Relaxed structures from a DFT study of the aqueous cleavage of the Si-O bond of Si(CH3)(OH)2-OSiH3 (a cluster model of a low-k organosilicate) by acid hydrolysis with H3O⁺; 6 further explicit waters

They can include metastable forms and fragments. Learned potentials proposed many of the starting structures.

The reactants' complex (1 C, 23 H, 10 O and 2 Si atoms, charge +1, singlet), relaxed in B3LYP-D4 in a continuum of water:
36
pbc="F F F"
C 1.591 -1.772 2.457
Si 0.106 -1.257 1.51
O -0.086 0.378 1.638
O 0.305 -1.686 -0.074
O -1.254 -1.974 2.077
Si -2.843 -2.329 1.835
O 2.69 -1.337 -1.308
O -2.134 1.376 0.213
O 2.321 1.15 -1.703
O 1.604 2.192 0.539
O -0.581 3.26 -0.956
O 0.071 1.334 -2.947
O -1.505 -0.48 -1.675
H 1.755 -2.857 2.364
H 2.487 -1.254 2.079
H 1.476 -1.529 3.525
H -0.901 0.77 1.221
H -0.356 -1.33 -0.725
H -3.043 -2.864 0.466
H -3.666 -1.107 2.006
H -3.245 -3.345 2.835
H 1.854 -1.562 -0.823
H 2.521 0.146 -1.545
H 3.412 -1.523 -0.687
H -2.982 1.677 0.572
H -1.69 2.168 -0.193
H 1.462 1.205 -2.254
H 2.104 1.564 -0.794
H 1.078 1.519 1.044
H 2.272 2.545 1.147
H -0.392 2.75 -1.771
H 0.206 3.096 -0.397
H 0.053 1.317 -3.917
H -0.535 0.615 -2.634
H -2.215 -0.998 -2.084
H -1.94 0.14 -1.039

The products' complex (1 C, 23 H, 10 O and 2 Si atoms, charge +1, singlet), relaxed in B3LYP-D4 in a continuum of water:
36
pbc="F F F"
C 3.018 -2.16 1.232
Si 1.8 -0.782 1.259
O 0.312 -1.421 0.931
O 1.723 0.063 2.678
O -1.707 0.281 1.345
Si -1.797 1.339 2.617
O 1.004 2.794 0.049
O -0.303 1.811 -2.021
O 2.249 0.336 0.135
O -2.526 0.848 -1.14
O -2.79 -1.579 -2.171
O 1.235 -0.14 -2.429
O -0.221 -2.316 -1.598
H 3.015 -2.657 0.249
H 4.036 -1.788 1.428
H 2.77 -2.913 1.996
H -0.471 -0.829 1.087
H 1.316 -0.36 3.449
H -3.195 1.796 2.82
H -0.939 2.53 2.385
H -1.318 0.602 3.806
H 0.472 3.023 0.83
H -2.062 0.542 0.451
H 1.561 3.571 -0.124
H 0.141 2.261 -1.237
H -1.207 1.46 -1.697
H 1.767 -0.037 -1.606
H 1.847 1.237 0.175
H -3.322 1.387 -1.268
H -2.701 -0.04 -1.575
H -2.905 -1.593 -3.133
H -1.876 -1.925 -2.011
H 0.728 -0.974 -2.275
H 0.302 0.979 -2.246
H 0.075 -3.228 -1.745
H -0.032 -2.115 -0.647

The products' complex (1 C, 23 H, 10 O and 2 Si atoms, charge +1, singlet), relaxed in B3LYP-D4 in a continuum of water:
36
pbc="F F F"
C 1.148 1.465 -0.928
Si 0.065 0.861 0.423
O -0.447 -0.686 0.21
O -1.154 1.899 0.697
O -1.745 -0.798 -2.101
Si -2.997 0.244 -2.415
O 2.469 -1.854 -2.323
O -2.69 1.496 2.911
O 0.307 -0.977 -3.733
O 2.782 -0.907 2.048
O 1.613 -2.513 0.227
O 0.965 0.763 1.865
O -0.21 1.168 4.021
H 2.025 0.808 -1.033
H 1.494 2.491 -0.73
H 0.6 1.457 -1.883
H -0.972 -0.838 -0.625
H -1.786 1.751 1.444
H -2.49 1.611 -2.691
H -3.791 -0.219 -3.581
H -3.843 0.254 -1.2
H 2.201 -2.123 -1.413
H -0.978 -0.859 -2.753
H 3.103 -1.132 -2.192
H -3.285 0.728 2.901
H -3.239 2.242 3.202
H 0.537 -0.101 -4.079
H 1.103 -1.267 -3.215
H 3.63 -0.568 1.72
H 2.496 -1.61 1.404
H 0.77 -1.999 0.246
H 1.377 -3.432 0.426
H 1.781 0.067 1.958
H 0.489 0.917 2.808
H -1.163 1.263 3.772
H -0.164 0.397 4.611

An intermediate (1 C, 23 H, 10 O and 2 Si atoms, charge +1, singlet), relaxed in B3LYP-D4 in a continuum of water:
36
pbc="F F F"
C 1.125 1.608 -0.534
Si -0.334 0.943 0.402
O -0.435 -0.688 0.687
O -1.627 1.896 0.819
O -1.318 0.733 -1.275
Si -2.837 1.365 -1.668
O 2.205 -1.662 -2.153
O -1.833 -2.34 -0.954
O -0.295 -1.006 -2.853
O 2.802 0.12 2.342
O 2.028 -1.864 0.598
O 0.456 1.215 2.071
O -0.951 0.452 4.147
H 1.352 0.969 -1.399
H 2.028 1.694 0.085
H 0.878 2.609 -0.922
H -0.984 -1.26 0.09
H -1.601 2.366 1.664
H -2.778 2.839 -1.688
H -3.106 0.847 -3.029
H -3.861 0.871 -0.727
H 2.206 -1.749 -1.169
H -0.888 0.093 -1.951
H 2.848 -0.962 -2.345
H -1.613 -3.271 -0.798
H -1.363 -2.097 -1.78
H -0.347 -0.854 -3.809
H 0.659 -1.219 -2.642
H 3.525 0.652 1.976
H 2.698 -0.645 1.725
H 1.093 -1.553 0.692
H 2.042 -2.771 0.939
H 1.393 0.839 2.19
H -0.085 0.924 2.873
H -1.518 1.162 4.49
H -1.566 -0.259 3.905
